Computed values

[DFT-HSE06] Ti2Ni3 intermetallic in #63, (001) surface plane, d_slab = 4.3 Å: calculated electronic band gap = 0.00 eV